r²SCANh gives thortveitite-type scandium pyrosilicate (5 GPa) a calculated band gap of 6.12 eV.
DFT (PBEsol) gives trigonal Sn4Si3Ge (space group P3m1, trigonal) ((0001) biaxial strain, ε = +0.75%) a calculated band gap of 0.00 eV.